Calculated properties

According to DFT (r2SCAN), N on O's site next to O on N's site in Si2N2O (Cmc21) (charge 0, C1 symmetry) has a mean distance from N to 2 Si neighbours (for the defect's N) of 1.610 Å, a mean distance from O to 2 Si neighbours (for the defect's O) of 1.735 Å and a net spin moment of 0 μB.